DFT results

We ran r2SCAN + Kubo-Greenwood on PBEsol geometries on a random distribution of Ni on the Cu sublattice of Cu [Fm-3m] (mean over directions with stationary atoms, 25.0 defects for every 100 sites of the host lattice) and found that its ρ0 is 14.8 μΩ·cm and its specific residual resistivity of the defects ρ0/c is 0.59 μΩ cm per % of sites.

When the etch step *OH + *OH → *O + H2O(g) (H2O forming from OH and a neighbouring OH; once the site has reacted with 2 HF) on pristine monoclinic HfO2(-111) (lateral cell area of 1.31 nm²) is calculated with ωB97M-V//r2SCAN+rVV10 (remark: not checked against measurements; a better way to the gas may need less; a higher saddle may lie on the way; other bonds change too; the initial surface may have a lower form; the reference surface relaxed to a lower form; the saddle covers only a later part of the step), the overall barrier height with desorption, max(Ej − Ei) for state j after state i is 3.20 eV.

When the reaction GaMe3 → GaMe2* + Me* (dissociative adsorption) on bare monoclinic ZrO2(-111) (1.33 nm² cell) is calculated with HSE06-D3(BJ)//r2SCAN+rVV10, the calculated E_gap (thin slab, incl. surface states, before reaction) is 5.25 eV, the vacuum-referenced highest occupied level of the unreacted slab is -7.57 eV, the E_LUMO − E_vac of the slab before reaction is -2.32 eV and the calculated band gap of the thin slab with adsorbed products (surface states included) is 3.73 eV.

When the reaction Ti(CH3CH(CH3)O)4* → Ti(CH3CH(CH3)O)3(CH3C(CH3)O)* + H* on Si-terminated C54-TiSi2(111) precovered with 17.6 Ti per nm² (simulation cell of 1.82 nm² in the surface plane) is calculated with harmonic transition-state theory on RPBE//rev-vdW-DF2 (remark: an adsorbed state may be short-lived; the surface itself rearranges; only an estimate, as no saddle converged; may be too fast, as any rise to the separated fragments isn't counted), the log10 k_fwd (s⁻¹) at 200 °C is 8.4, the log10 k_fwd (s⁻¹) at 300 °C is 9.1 and the log10 k_fwd (s⁻¹) at 400 °C is 9.6.

When indium at the aluminum position in alpha-Al2O3 [R-3c] (ground-state structure at each charge state q) is calculated with HSE (remark: not checked against measurements), the lowest eigenvalue of the elastic dipole tensor in charge state 0 (positive for lattice expansion) is 13.8 eV, the intermediate eigenvalue of the elastic dipole tensor in charge state 0 (positive for lattice expansion) is 17.7 eV and the P1 in the 0 charge state (elastic dipole principal values ordered P1 ≥ P2 ≥ P3, positive for dilatation of the crystal) is 17.7 eV.

We ran HSE on silver at the titanium position in tetragonal TiSrO3 [I4/mcm] (total magnetic moment 1 μB for q = -2 and 0 μB for q = -3) (remark: depends on the cell's size; may include a distortion of the host itself; such values missed their lab check) and found that its emission linewidth at 0 K for hole capture by the -3 charge state is 0.49 eV.

When the reaction Ge-O + HBr → Ge-Br + H-O of one molecule with one Ge-O bond in a-GeO2 (scission of a representative 1.74 Å bond, with 4 O around the attacked germanium and 2 Ge subtending 127° at the leaving oxygen) is calculated with r2SCAN+rVV10 (remark: not checked against measurements; a learned potential made the glass), the relative energy ΔE of the reactant complex (free gas + empty glass = 0) is -0.47 eV.

When interstitial H in amorphous Ga2O3 (180-atom sample no. 6) is calculated with HSE06 + transition-state theory with r2SCAN prefactors (remark: a learned potential made the glass; the activation energy is too high, to judge by measurements), the log₁₀(D₀ / cm² s⁻¹) for charge state +1, 100–400 °C is -1.4.

We ran HSE06 on r2SCAN geometries on a Zn atom (bonded to 5 O; 3.72 Å from the defect) at interstitial H (charge -1; as H on metal; nearest metals Zn at 1.6 Å, Zn at 1.8 Å, Zn at 2.2 Å, Zn at 3.3 Å and Zn at 3.3 Å) in amorphous InZnO_x (In/Zn = 1/5) (remark: such values missed their lab check; a learned potential made the glass; usually not the lowest form at this charge; includes a lasting rearrangement of the glass) and found that its ⁶⁷Zn NQCC (C_Q) is 10.1 MHz.

We ran DD-r2SCAN on titanium at the hafnium position next to nitrogen at the oxygen position in zircon-type HfSiO4 (ground-state structure at each charge state q) (remark: not checked against measurements) and found that its defect relaxation volume for q = 0 is -4.5 Å³.

When Ir substituting for one Si atom at a depth of 3.4 Å in Si/Ti-terminated TiSi(210) (a > c > b) is calculated with rev-vdW-DF2 (remark: this method missed its lab check on pure metals), the energy to replace one silicon atom with iridium using the elemental solids as reservoirs is 0.60 eV and the energy of the impurity at this site relative to the same kind of site 5.0 Å deep (negative means more stable here) is -0.16 eV.

We ran r2SCAN ΔSCF on HSE06 geometries on an Al atom (bonded to 3 N at 1.85 to 1.86 Å; 2.0 Å from the defect's centre; 6.1 Å into the Al0.25Ga0.75N from the interface at the N face (000-1) of GaN) at an N vacancy (charge +1; 6.1 Å into the Al0.25Ga0.75N from the interface at the Ga face (0001) of GaN) in a stack of pseudomorphic Al0.25Ga0.75N/GaN(0001) (remark: atoms' shifts narrowly missed their lab check; one small model of the interface; the alloy is an ordered stand-in; the frozen core made Al's shifts 12% off in test molecules) and found that its Al 2p BE shift (reference: mean line position inside defect-free Al0.25Ga0.75N) is 0.72 eV.

When the decomposition of adsorbed Mo(NH3)(PF3)3 to adsorbed Mo(NH3)(PF3)2 and PF3 over the Mo/N-terminated (001) surface of β-Mo2N is calculated with rev-vdW-DF2 (remark: this method missed its lab check; a lower path, on which other bonds change too, may exist; only an estimate, as no saddle converged), the activation energy from the adsorbed reactant is 0.48 eV.

When the 12 O atoms (those within 4 Å of the defect) at an O vacancy holding one H (charge +1; as H on metal; the missing O was bonded to 3 Ga; nearest metals Ga at 1.8 Å, Ga at 1.9 Å, Ga at 2.2 Å, Ga at 3.6 Å and Ga at 3.8 Å) in amorphous InGaO_x (In/Ga = 1/5) is calculated with r²SCAN (remark: not checked against measurements; a learned potential made the glass; without the cell's charged background, about 0.2 eV higher per unit of positive charge), the average defect-induced change in the initial-state O 1s binding energy of the same atoms is 0.15 eV.

We ran LC-ωPBE-D3(BJ)/SMD//B3LYP-D4 with no outer waters and a literature proton hydration energy on H⁺ release from aqueous [Bi(C4H4O6)(H2O)5]⁺ yielding dissolved [Bi(C4H3O6)(H2O)3] plus 2 H2O (ligand, in any protonation state: L-tartrate) (remark: the same calculation in ωB97M-V/SMD missed its lab check; the method's mean absolute error on like measurements is 4.1 log units) and found that its acidity constant pK_a at 25 °C is -1.2.

We ran HSE06 ΔSCF on r2SCAN+rVV10 geometries on a Br atom (bonded to Ti; one of 4 alike) of intact adsorbed TiBr4 on low-cristobalite SiO2 (101) facet carrying trimethylsilyloxy groups at 2.4/nm² and OH at 2.4/nm² (areal coverage of 0.61 per square nanometer) (remark: its lab check passed, but had no case like this; one of several forms of this termination) and found that its BE(Br 3d5/2) relative to E_vac of the surface prior to adsorption (single-line experimental calibration) is 74.15 eV.

When the polar Pca2₁ phase of ZrO2 with 6.25 cat.% Al and 6.25 cat.% Ta (uniform switching through the tetragonal structure, (001) film, ε_biax = 0%, one quasirandom Zr28Al2Ta2O64 cell) is calculated with LDA (remark: the same calculation in r2SCAN+rVV10 missed its lab check; real films switch at far lower fields), the theoretical intrinsic coercivity from the steepest slope of the polarization-reversal path, forward is 7.9 MV/cm and the backward-switching intrinsic Ec, from the steepest gradient of the energy–polarization path is 8.8 MV/cm.

We ran LAK on r2SCAN geometries on an O atom (bonded to 1 In and 2 Ga; to 2 In and 2 Ga without the defect; 3.31 Å from the defect) at an O vacancy holding two H (charge +2; as one H on metal and a hydroxyl; the missing O was bonded to 2 In, 1 Ga and 1 Zn; nearest metals Zn at 1.8 Å, Ga at 1.9 Å, In at 2.8 Å, In at 2.8 Å and In at 3.2 Å) in amorphous In-Ga-Zn oxide (In:Ga:Zn = 3:2:1) (remark: such values missed their lab check; a learned potential made the glass) and found that its electric quadrupole coupling constant C_Q of the O-17 nucleus is 3.68 MHz.

When a fluorine interstitial defect in Ta4N5 (tantalum nitride) [I4/m] (in 1 bar HF + 1 bar H2, provided no compound precipitates) is calculated with r2SCAN+rVV10 on rescaled r2SCAN geometries (remark: not checked against measurements), the base-10 logarithm of the solid solubility of fluorine at 100 °C in atoms per matrix atom is -40.6, the base-10 logarithm of the solid solubility of fluorine at 400 °C in atoms per matrix atom is -24.7 and the base-10 logarithm of the solid solubility of fluorine at 800 °C in atoms per matrix atom is -17.2.

When a Si dangling bond (backed by two N and one O) with added Br (charge 0; 0.2 Å into the amorphous SiO2 from the interface; nearest its centre are Br at 1.1 Å, Si at 1.1 Å and N at 2.2 Å) in a stack of SiO2 on Si3N4 is calculated with PBEsol on HSE06 geometries (remark: atoms' shifts narrowly missed their lab check; one small model of the interface), the change in initial-state Si 2p binding energy caused by the defect at one atom 1.1 Å from its centre is 0.77 eV, the change in initial-state N 1s binding energy caused by the defect at one atom 2.2 Å from its centre is 0.01 eV, the change in initial-state N 1s binding energy caused by the defect at one atom 2.3 Å from its centre is 0.09 eV, the change in initial-state O 1s binding energy caused by the defect at one atom 2.4 Å from its centre is 0.33 eV, the change in initial-state Si 2p binding energy caused by the defect at one atom 2.7 Å from its centre is 0.08 eV and the change in initial-state O 1s binding energy caused by the defect at one atom 2.9 Å from its centre is 0.00 eV.

When the ligand transfer F* + CCl4 → Cl* + CFCl3, which hands Cl to a top Al atom (originally bonded to 4 F and 2 O) on amorphous AlOF (lateral cell area of 1.39 nm²) is calculated with RPBE//r2SCAN+rVV10 (remark: r2SCAN+rVV10 missed its lab check on barriers; a higher saddle may lie on the way; includes a rearrangement after desorption; one site of one small amorphous model; the starting site has a lower form), the overall barrier height with desorption, max(Ej − Ei) for state j after state i is 1.73 eV.

We ran PBE0-D3(BJ)/SMD//B3LYP-D4 on the Si(SiH3)2(OH)-H cluster (silicon model) with its Si-H bond oxidized by H2O2 and NH3 in aqueous solution (3 additional explicit waters, 1 M preassociated etchant, alternative (not the lowest) path, one-step oxidation) (remark: this method missed its lab check) and found that its largest free energy barrier at 25 °C measured from the reactants or any preceding minimum is 84.5 kJ/mol.

We ran r2SCAN+rVV10 on the reaction O(surface) + Br2(g) → 2 Br(surface) + 1/2 O2(g) on initially clean hexagonal La2O3(0001) slab in which 1.7 O nm⁻² have each been replaced by 2 Br (lateral cell area of 1.20 nm²) (remark: not checked against measurements) and found that its mean energy of reaction for building up this coverage from zero is -1.42 eV.

When Te grain-boundary diffusion in the Σ = 11 (113)[1-10] symmetric tilt GB of FCC Rh is calculated with r²SCAN (remark: this method missed its lab check), the Ea along [1-10], with any defect formation energy included is 2.18 eV, the Ea along [33-2], with any defect formation energy included is 3.03 eV, the activation energy in the easiest direction minus the bulk value is -0.96 eV and the activation energy of the triple product sδD_gb minus that of bulk diffusion (easiest direction) is -1.43 eV.